C14H18ClNO2 (P-1) was studied in r²SCAN+rVV10, where its energy spacing of the two uppermost valence bands equals 0.02 eV.

Hf3PuCe2N6 (C2/m) was studied in DFT (r2SCAN), where its nearest-neighbour Hf–N distance equals 2.24 angstrom, its nearest-neighbour Pu–N distance equals 2.52 angstrom and its nearest-neighbour Ce–N distance equals 2.53 angstrom.

Within DFT (r2SCAN), Ta11Co2Se8 (Pnnm) is found to have a total magnetic moment per atom of 0.00 μB per atom.

Ba7SnB6O18 (R-3) was studied in DFT (r2SCAN), where its rigidity modulus equals 30.7 GPa, its E-modulus equals 80.2 GPa, its Poisson's coefficient ν equals 0.30, its D_calc equals 4.99 g/cm3, its bulk modulus of elasticity equals 66.1 GPa and its universal elastic anisotropy (AU) equals 0.21.